Calculated properties

reaction of Ta(CH3)3Cl2 with SiH4 to form Ta(SiH3)(CH3)2Cl2 and CH4 in the gas phase / ωB97X-D3(BJ) / Δ_rS(298 K, 1 bar): 9.5 J/(mol K) / ZPE contribution to the enthalpy of reaction: 6.2 kJ mol⁻¹
gas-phase abstraction Ru(cymene)(tmm) + OH → Ru(cyclo[C(C(CH3)2)CHCHC(CH3)CHCH])(tmm) + H2O, cymene: p-cymene, tmm: trimethylenemethane / ωB97X-D3(BJ) / Δ_rS(298 K, 1 bar): 10.7 J/(mol K) / ZPE contribution to the enthalpy of reaction: -3.5 kJ mol⁻¹
reaction of BBr3 with N2H4 to form BBr2NHNH2 and HBr in the gas phase / ωB97X-D3(BJ) / Δ_rS(298 K, 1 bar): -7.9 J/(mol K) / ZPE contribution to the enthalpy of reaction: -7.9 kJ mol⁻¹
gas-phase abstraction from AlCl3 by SiCl3 to form AlCl2 and SiCl4 / ωB97X-D3(BJ) / Δ_rS(298 K, 1 bar): -12.0 J/(mol K) / ZPE contribution to the enthalpy of reaction: 0.5 kJ mol⁻¹
gas-phase abstraction from GeCl4 by SiCl3 to form GeCl3 and SiCl4 / ωB97X-D3(BJ) / Δ_rS(298 K, 1 bar): -1.0 J/(mol K) / ZPE contribution to the enthalpy of reaction: 0.9 kJ mol⁻¹
the gas-phase silylation MoO2I2 + SiH4 → MoO2(SiH3)I + HI / ωB97X-D3(BJ) (remark: a species has a lower, rearranged form) / Δ_rS(298 K, 1 bar): 21.0 J/(mol K) / ZPE contribution to the enthalpy of reaction: -5.6 kJ mol⁻¹
gas-phase abstraction from RhF6 by CH3 to form RhF5 and CH3F / ωB97X-D3(BJ) / Δ_rS(298 K, 1 bar): 32.8 J/(mol K) / ZPE contribution to the enthalpy of reaction: 17.2 kJ mol⁻¹
gas-phase ligand exchange Ni(CH2CHCH2)Cp + Zn(C2H5)2 → Ni(C2H5)Cp + Zn(CH2CHCH2)(C2H5) / ωB97X-D3(BJ) / Δ_rS(298 K, 1 bar): 16.1 J/(mol K) / ZPE contribution to the enthalpy of reaction: -5.2 kJ mol⁻¹
homogeneous gas reaction RuO4 + CH3OH → RuO3(CH3O)(OH) (addition route) / ωB97X-D3(BJ) (remark: a species has a lower, rearranged form) / Δ_rS(298 K, 1 bar): -146.9 J/(mol K) / ZPE contribution to the enthalpy of reaction: 6.3 kJ mol⁻¹
gas-phase reaction Al(CH3CH(CH3)O)(CH3)2 + cyclo[OSiH2OSiH2OSiH2OSiH2] → Al(OSiH2OSiH2OSiH2OSiH2CH3)(CH3CH(CH3)O)(CH3), second reactant: a molecular model of a siloxane ring of four Si; surface modeled: silica / ωB97X-D3(BJ) (remark: the new group bends back onto the metal, which a surface may not allow) / Δ_rS(298 K, 1 bar): -228.0 J/(mol K) / ZPE contribution to the enthalpy of reaction: 11.2 kJ mol⁻¹
reaction of Si(OCH3)4 with Si2H6 to form CH3OSi(OCH3)(SiH3)OCH3 and SiH3OCH3 in the gas phase / ωB97X-D3(BJ) / Δ_rS(298 K, 1 bar): 33.4 J/(mol K) / ZPE contribution to the enthalpy of reaction: 0.1 kJ mol⁻¹
gas-phase abstraction Ru(EtCp)2 + OH → Ru(cyclo[C(CHCH3)CHCHCHCH])(EtCp) + H2O / ωB97X-D3(BJ) / Δ_rS(298 K, 1 bar): 23.7 J/(mol K) / ZPE contribution to the enthalpy of reaction: -4.7 kJ mol⁻¹
gas-phase oxygen atom transfer reaction Co(CO)2(NO) + N2O → CoO(CO)2(NO) + N2 / ωB97X-D3(BJ) (remark: spin-contaminated; a species has a lower, rearranged form) / Δ_rS(298 K, 1 bar): 19.7 J/(mol K) / ZPE contribution to the enthalpy of reaction: -11.2 kJ mol⁻¹
reaction of Ni(CH2CHCH2)2 with HCl to form Ni(CH2CHCH2)Cl and CH3CHCH2 in the gas phase / ωB97X-D3(BJ) / Δ_rS(298 K, 1 bar): 60.8 J/(mol K) / ZPE contribution to the enthalpy of reaction: 9.2 kJ mol⁻¹
gas-phase oxidative addition WCp2 + H2O → WHCp2(OH) / ωB97X-D3(BJ) / Δ_rS(298 K, 1 bar): -178.3 J/(mol K) / ZPE contribution to the enthalpy of reaction: 12.2 kJ mol⁻¹
gas-phase reaction Ru(C2H5)Cp(CO)2 + SiH(OSiH3)3 → RuHCp(CO)2 + Si(OSiH3)3(CH2CH3), second reactant: a molecular model of a hydride; surface modeled: silica / ωB97X-D3(BJ) / Δ_rS(298 K, 1 bar): 11.1 J/(mol K) / ZPE contribution to the enthalpy of reaction: -2.0 kJ mol⁻¹
gas-phase protolysis Ru(C2H5)Cp(CO)2 + H2O2 → Ru(OOH)Cp(CO)2 + C2H6 / ωB97X-D3(BJ) / Δ_rS(298 K, 1 bar): -4.1 J/(mol K) / ZPE contribution to the enthalpy of reaction: -2.4 kJ mol⁻¹
gas-phase abstraction Ru(cymene)(chd) + H → Ru(cyclo[C(C(CH3)2)CHCHC(CH3)CHCH])(chd) + H2, chd: 1,3-cyclohexadiene, cymene: p-cymene / ωB97X-D3(BJ) / Δ_rS(298 K, 1 bar): 34.8 J/(mol K) / ZPE contribution to the enthalpy of reaction: -10.9 kJ mol⁻¹
gas-phase ligand exchange Pt(MeCp)(CH3)3 + AlH(CH3)2 → PtH(MeCp)(CH3)2 + Al(CH3)3 / ωB97X-D3(BJ) / Δ_rS(298 K, 1 bar): -0.4 J/(mol K) / ZPE contribution to the enthalpy of reaction: 1.5 kJ mol⁻¹
gas-phase abstraction Ir(acac)(CO)2 + NH2 → Ir(CH3C(O)CHC(CH2)O)(CO)2 + NH3, acac: acetylacetonate / ωB97X-D3(BJ) / Δ_rS(298 K, 1 bar): 0.0 J/(mol K) / ZPE contribution to the enthalpy of reaction: 5.3 kJ mol⁻¹
gas-phase ligand exchange Ru(MeCp)2 + AlH3 → RuH(MeCp) + AlH2(MeCp) / ωB97X-D3(BJ) / Δ_rS(298 K, 1 bar): 81.1 J/(mol K) / ZPE contribution to the enthalpy of reaction: -1.9 kJ mol⁻¹
the gas-phase silylation Co(tmeda)Cl2 + SiH4 → Co(tmeda)(SiH3)Cl + HCl, tmeda: tetramethylethylenediamine / ωB97X-D3(BJ) / Δ_rS(298 K, 1 bar): 13.8 J/(mol K) / ZPE contribution to the enthalpy of reaction: -5.0 kJ mol⁻¹
vapor-phase conversion of ScCl3 to Sc(CH3N(CH3)NH)Cl2 by protonolysis with (CH3)2NNH2 (byproduct HCl) / ωB97X-D3(BJ) / Δ_rS(298 K, 1 bar): -22.5 J/(mol K) / ZPE contribution to the enthalpy of reaction: -14.1 kJ mol⁻¹
the gas-phase silylation SiHCl3 + SiH2Cl2 → SiHCl2SiHCl2 + HCl / ωB97X-D3(BJ) / Δ_rS(298 K, 1 bar): -12.5 J/(mol K) / ZPE contribution to the enthalpy of reaction: -6.7 kJ mol⁻¹